First-principles data

monoclinic Hf4NiGe4 [C2/m, no. 12] | r2SCAN | average vacancy-set energy 1.63 eV
tetragonal Sc2TiN3 [I4/mmm, no. 139] | r²SCAN+rVV10 | B_0 239 GPa